DFT results

compound	symmetry	system	functional	remark	result
Sb2SeTe2	R3m, No. 160	ultrathin sheet, 2 monolayers	PBE+D3(BJ)	doubtful	ionization energy 5.24 eV
CoNi	Fd-3m, No. 227	-	DFT (r2SCAN)	-	calculated band gap 0.00 eV
Be4HfTi3Si4	P2/m, No. 10	neutral Ti vacancy (VTi) (site 3 of 3), 24-site supercell	PW91	-	density of states within about 0.4 eV of the Fermi level 0.357 states/eV per atom
TiSSe	R3m, No. 160	-	PBE+D3(BJ)	doubtful	density of states within about 0.2 eV of the Fermi level 0.250 states/eV per atom
(110) barium tungsten oxide surface	I41/amd, No. 141	5.7 Å thick	PET-OMat-S (machine-learned potential)	-	surface energy 0.35 J/m2
BaCd2P2	P-3m1	(10-11) surface, 10.3 Å film	DFT (r2SCAN)	-	ionization energy 3.76 eV
Ge4H	-	ultrathin sheet, H → F in the outermost H layer	DFT (PBE)	-	electron affinity 6.94 eV
CaCdF4	Pmmn, No. 59	-	DFT (PBE)	-	volume 13.9 Å³/atom
TiMoN2	P3m1	-	DFT (PBE)	doubtful	largest spin moment on one atom 0.171 μB
Na3Sn	I4/mmm, No. 139	substitutional Pb impurity at the Sn site (PbSn), 1-in-8 replacement	DFT (PBEsol)	-	substitution energy 0.06 eV
Sc2AlInN4	P2/m	Ti substituting for Al, 1 in 4	optB88-vdW	doubtful: it includes the strain energy of another functional's geometry	substitution energy -0.92 eV
La5Sb3	P63/mcm, No. 193	-	DFT (PBE)	doubtful	density of states within about 0.4 eV of the Fermi level 0.963 states/eV per atom